Computed values

[ωB97X-D3(BJ)] gas-phase abstraction Pt(MeCp)(CH3)3 + CF3 → Pt(cyclo[C(CH2)CHCHCHCH])(CH3)3 + CHF3: Hirshfeld charge of Pt in the first product = 0.49 e, C-H bond length in the second product (bond formed by the reaction) = 1.10 Å, Mayer bond order of the second product's new carbon–hydrogen bond = 0.99, Hirshfeld partial charge q(C) in the second product = 0.21 e